| compound | space group | case | theory | remark | substitution energy [eV] |
|---|---|---|---|---|---|
| InGaN2 | Cm, no. 8 | tin atom occupying a gallium lattice site (SnGa) (site 2 of 3), 1/9 substitution | r2SCAN+D3(BJ)-ATM | - | 1.86 |
| La3Si3Sb | P-6m2 | Sn substituting for Sb, 1 in 4 | DFT-PBEsol | doubtful: it includes the strain energy of another functional's geometry | 0.14 |
| barium titanate | Pm, no. 6 | strontium atom occupying a barium lattice site (SrBa), 1/6 substitution | PW91 | doubtful: it includes the strain energy of another functional's geometry | -0.12 |
| Mg4ZnO5 | R-3m, no. 166 | nitrogen atom occupying an oxygen lattice site (NO) (site 3 of 3), 1/20 substitution | DFT-PBEsol | - | 5.03 |